rhombohedral In$_2$GeS (R-3m) | HSE06 | V/N: 22.6 A^3/atom
monoclinic ordered In$_{0.4}$Sc$_{0.6}$N (C2/m) | PBEsol | Voigt–Reuss–Hill shear modulus: 123.5 GPa | polycrystalline Young's modulus (Hill): 306.6 GPa | Hill-averaged Poisson ratio: 0.242 | polycrystalline longitudinal elastic wave velocity v$_l$: 7.673 km/s | S-wave velocity of the polycrystalline material: 4.479 km/s
rhombohedral YPdCu$_4$ (R3m) | r2SCAN-L (remark: doubtful: the average over energy may be far from the value at the Fermi level itself, and can even change the other way) | D(E) averaged from about 0.2 eV below to about 0.2 eV above E$_F$: 0.547 states/eV per atom
tetragonal Ru$_2$Cu (I4/mmm) | HSE06 | enthalpy of formation: 0.24 eV atom⁻¹
tetragonal RbNa$_2$CuO$_2$ (I4/mmm) | GAM (remark: doubtful: it relaxed to a cell whose proportions differ from the given one's by over 8%) | average electron effective mass: 0.58 mₑ
rhombohedral Y$_6$BiO$_{12}$ (R-3) | r2SCAN+SOC | V/N: 13.9 A^3/atom
cubic La$_3$AlO (Pm-3m), +1.12% shear, axes [110] and [001] | r2SCAN+D3(BJ) | D(E) averaged from about 0.2 eV below to about 0.2 eV above E$_F$: 0.585 states/eV per atom | E$_{strain}$: 0.344 meV/atom | shear stress τ: 0.404 GPa
AgCoSe2 (C2/m) | r2SCAN | V/N: 20.1 A^3/atom
cubic Pb$_3$SnO (Pm-3m) | MACE-MPA-0 (machine-learned potential) (remark: without LO-TO splitting) | highest phonon wavenumber at q = 0 (without LO–TO splitting): 85 cm⁻¹
Ge2SiC (P-4m2) | GFN1-xTB (tight binding) | D(E) averaged from about 0.2 eV below to about 0.2 eV above E$_F$: 0.094 states/eV per atom
tetragonal ordered InP$_{0.75}$Sb$_{0.25}$ (I-42m) | r2SCAN | average electron effective mass: 0.05 mₑ
tetragonal AgCuZnSiSe$_4$ (I-4) | HSE06 | enthalpy of formation: -0.51 eV atom⁻¹